We ran DFT-PBEsol on tetragonal Fe2VGe (space group I4/mmm) and found that its energy of formation is -0.34 eV/atom.
We ran rev-vdW-DF2 on monoclinic MoW2S4Te2 (space group Cm) and found that its energy of formation is -0.67 eV/atom.
When monoclinic ordered MnAl1.5Ga1.5 (space group P2/m) is calculated with PET-OMat-S (machine-learned potential), the energy of formation is -0.13 eV/atom.
We ran AM05 on trigonal ordered Ta0.5Nb0.5P (space group P3m1) (remark: doubtful: it includes the strain energy of another functional's geometry) and found that its energy of formation is -0.10 eV/atom.
When tetragonal Ta7SrO9 (space group P4/mmm) is calculated with rSCAN (remark: doubtful: it includes the strain energy of another functional's geometry), the energy of formation is -2.52 eV/atom.
We ran rVV10 on Sn2SiPTe2 (space group P-4m2) and found that its energy of formation is 0.17 eV/atom.
We ran SevenNet-0 (machine-learned potential) on trigonal Mo3W4Nb2 (space group P-3m1) and found that its energy of formation is -0.14 eV/atom.
When monoclinic C6H8N2O2 (space group P21/c) is calculated with r²SCAN+D4, the energy of formation is -0.14 eV/atom.
We ran r²SCAN+rVV10 on orthorhombic RhNi3Nb4 (space group Pmmm) and found that its energy of formation is -0.22 eV/atom.
We ran DFT-PBEsol on orthorhombic Ca2CdSbBi (space group Cmc21) and found that its energy of formation is -0.75 eV/atom.
When PbCd2S3 (space group P3m1) is calculated with PET-OMAD-S (machine-learned potential), the energy of formation is -0.51 eV/atom.
We ran SevenNet-0 (machine-learned potential) on tetragonal PdZr2Si2 (space group P4/mbm) and found that its energy of formation is -0.93 eV/atom.